Simulation summary

| crystal | case | functional | remark | mean ICOHP per Br–Si bond, added Br with 1 Si neighbours [eV] | mean BO(Br–Si) by ICOBI, added Br bonded to 1 Si |
|---|---|---|---|---|---|
| rearranged NH2/NH-terminated amorphous Si3N4 after replacement of 2.6 NH2/nm² with Br | 1.16 nm² slab cell | r2SCAN+rVV10 | from a provisional projection; one patch of a glass that a learned potential made | -6.35 | 0.83 |